an antiparallel bilayer of HfS2 in AbC CbA stacking, under a vertical pressure of 4 GPa, sites lettered from the bottom, anions in capitals
functional: LDA
remark: not checked against measurements
energy (enthalpy) relative to AbC AcB stacking: 165.60 meV per unit cell
interlayer spacing between the facing atomic planes: 2.997 Å